DFT results

crystal, space group, system, functional, remark, result
NaSe, P63/mmc, "(11-20) surface, 11.6 Å film", HSE06, -, calculated smallest direct gap 1.581 eV
monoclinic NbPt6Ni2, No. 12, -, r2SCAN, -, unit-cell parameter a 11.67 angstrom; unit-cell parameter b 3.842 angstrom; c 6.151 angstrom; crystal density 17.58 g/cc; average nearest-neighbor distance 2.662 angstrom; cell angle beta (conventional cell) 108.9 deg
Sr4As3PF4, Cm, -, PET-MAD-S 1.6 (machine-learned potential), -, enthalpy of formation -2.59 eV per atom
δ′-niobium nitride, -, "Sb-on-Nb substitution, on 1 of 18 sublattice sites", PBEsol, -, N(E) within ~0.4 eV of E_F 0.248 states/eV per atom
cubic AgCu4In, No. 216, "neutral antisite Cu on the Ag sublattice, 24 atoms per supercell, pure elements as reference", rMS-RPBEl, doubtful: it includes the strain energy of another functional's geometry, E_f 0.29 eV
trigonal Ni2AuSn2, No. 156, "neutral antisite Ni on the Au sublattice, 30 atoms per supercell, pure elements as reference", PBEsol, -, E_f 0.10 eV
trigonal PbCd2STe2, No. 156, "neutral missing S atom, 24 atoms per supercell, pure elements as reference", vdW-DF3-opt2, doubtful: it includes the strain energy of another functional's geometry, E_f 1.77 eV
trigonal ordered Ba0.5Sr0.5Al2O4, No. 162, "neutral Al interstitial, 42-atom supercell", HSE06, -, calculated widest DOS gap near the Fermi level E_F 2.523 eV; calculated energy gap between occupied and unoccupied states 1.534 eV; net spin magnetic moment per cell 1 μ_B; maximum spin magnetic moment on a single atom 0.101 μ_B
HfTaVC2, R3m, -, MACE-MPA-0 (machine-learned potential), -, modulus of rigidity (Hill average) 95.52 GPa; Young's modulus E in the Hill approximation 250.4 GPa; elastic modulus C11 400.9 GPa; elastic modulus C12 119.0 GPa; elastic modulus C13 141.8 GPa; elastic modulus C33 380.0 GPa
L12 Fe3Ga, -, "Bi-on-Ga substitution, on 1 of 8 sublattice sites", HSE06, -, energy of substitution 1.40 eV
orthorhombic Cu4Sn3Bi, No. 25, -, PBEsol, -, enthalpy of formation -0.01 eV per atom
hexagonal Y6ZnTe2, No. 189, -, HSE06, -, N(E) within ~0.4 eV of E_F 0.945 states/eV per atom
Ta3Mo, -, "(100)-oriented film, approximately 9 Å thick, {110} in cubic notation", HISS, -, WF 4.97 eV
FrK2NbO4, I-42m, -, HISS, -, calculated smallest direct gap 5.825 eV; directional harmonic mean hole mass ⟨1/m_h*⟩⁻¹ 2.633 mₑ
orthorhombic ordered Sc0.75Al0.25N(001) slab, No. 59, 12.3 Å slab, HSE06, -, E_surf 2.81 J/m²
orthorhombic YScN2, No. 47, "neutral missing Sc atom (site 2 of 2), 24 atoms per supercell, pure elements as reference", r2SCAN, -, E_f 10.29 eV